Bi6TeO12 (space group P-1) / r²SCAN / atomic volume: 16.1 Å³ per atom
KNaCa2W2Re2O16 (space group #3) / r²SCAN / atomic volume: 13.9 Å³ per atom